Computed values

Within r2SCAN+SOC, Ga3Lu [#139] is found to have a density of states within about 0.4 eV of the Fermi energy of 0.436 states/eV per atom. As3SSc4 [#65] was studied in DFT (r2SCAN), where its density of states within about 0.2 eV of the Fermi energy equals 0.231 states/eV per atom. Within HISS, BiPd8Sn2 [#12] is found to have a density of states within about 0.4 eV of the Fermi energy of 0.299 states/eV per atom. Within HSEsol, CdMg5S6 [P3m1] is found to have a volume per atom of 22.7 A^3/atom. C7H4Br2O [#11] (+3% biaxial strain parallel to (010)) was studied in DFT (r2SCAN), where its calculated direct band gap equals 2.483 eV. Within DFT (r2SCAN), calcium metavanadate [#162] (constrained to the SrV2O6 lattice) is found to have a calculated direct band gap of 2.133 eV. Within DFT-PBEsol, O9Pb3SnTi2 [#8] (-1.5% [001] uniaxial strain) is found to have a hole effective mass (harmonic mean over directions) of 0.607 m₀, a strain energy of 1.874 meV/atom and a uniaxial stress σ (positive in tension) of -3.006 GPa. CdPbTe2 [#115] was studied in DFT-PBEsol, where its calculated direct band gap equals 1.061 eV. Within DFT (r2SCAN), Y2C3 [I-43d] (-2% uniaxial strain along [110]) is found to have a ρ of 5.090 g cm⁻³, an average nearest-neighbor distance ⟨dNN⟩ of 1.787 Å, a maximum distance from Y to its first-shell neighbors of 3.089 Å and an avg. transverse strain εT of 0.829 %. As measured, Y2C3 (Pu2C3 type, I-43d) has a density of 5.09 g/cm³ (X-ray density; prepared at 70 kbar, 1300 C, X-ray diffraction). Within DFT (r2SCAN), Hf5Ti3Mo6 [Pm] is found to have a calculated energy band gap of 0.00 eV. Within hybrid DFT (HSE06), GeMn2W [#123] is found to have a density of states within about 0.2 eV of the Fermi energy of 0.144 states/eV per atom. Within r2SCAN+rVV10, C4H20B4Cl2N2O6 [#2] (at 2 GPa) is found to have a volume per atom of 8.1 A^3/atom. CuS3SnY [#11] (+3% biaxial strain parallel to (001)) was studied in PET-OMAD-S (machine-learned potential), where its strain energy equals 8.490 meV/atom and its mean in-plane stress σ∥ (positive = tensile) equals 2.094 GPa. Within PET-OMat-S (machine-learned potential), C5CrMo3W [#38] is found to have a volume per atom of 10.0 A^3/atom. Hg3BiI3 [Pm] (-4.5% uniaxial strain along [010]) was studied in LDA (VWN), where its calculated energy band gap equals 0.00 eV. Within DFT-PBEsol, Ag6CaSb2 [#123] (remark: doubtful) is found to have an aggregate shear-wave velocity VS of 1.606 km s⁻¹ and an elastic Debye temperature θD of 196.3 K. C2SiTi [#115] was studied in PET-MAD-S 1.6 (machine-learned potential), where its volume per atom equals 11.7 A^3/atom. Within DFT (LDA), Al12CoPt3 [#123] (-2.25% biaxial strain parallel to (001)) is found to have a density of states within about 0.4 eV of the Fermi energy of 0.406 states/eV per atom. Within vdW-DF-C09, β-copper aluminum oxide is found to have a calculated energy band gap of 0.27 eV. TaMn4Au [F-43m] was studied in hybrid DFT (HSE06), where its calculated energy band gap equals 0.00 eV. Within DFT (LDA), C8H7BrO2 [#2] (remark: doubtful) is found to have a hole effective mass (harmonic mean over directions) of 3.685 m₀. Within revTPSS, FeMn [#221] is found to have a density of states within about 0.2 eV of the Fermi energy of 1.255 states/eV per atom, a ⟨vF⟩ of 3.203 10⁵ m/s and a spin polarisation near the Fermi level of 44.07 %. Within DFT (r2SCAN), MgO5V2 [#63] (-2.4% [001] uniaxial strain) is found to have a maximum distance from O to its first-shell neighbors of 2.034 Å and an avg. transverse strain εT of 0.729 %. AsBiPbRb2Sn [#8] was studied in DFT (r2SCAN), where its volume per atom equals 38.3 A^3/atom.